{"compound": "orthorhombic lithium manganese dioxide", "method": "r2SCAN", "maximum magnon velocity [km s⁻¹]": 26}
{"compound": "Ga4V2Zr", "space_group": "No. 139", "method": "r2SCAN", "remark": "The state that began with all its spins parallel has lost its moments, and lies 106 meV per spin above this order in r2SCAN, which is far less than parallel spins do in the model. So its spins don't follow the model, and none of these values can be relied on", "maximum magnon velocity [km s⁻¹]": 290}